Calculations on a free-standing brookite TiO₂(001) slab with 2 cation layers (indices defined for lattice constants 9.2, 5.4, 5.1 Å, nothing adsorbed) with one-shot HSE06 on r2SCAN+rVV10 orbitals and geometries (remark: not checked against measurements; the film left that phase as it relaxed, and what it became depends on the search; these methods wrongly put other TiO2 phases below rutile) yield an energy relative to the bulk rutile (P42/mnm) phase of 338.8 meV per cation.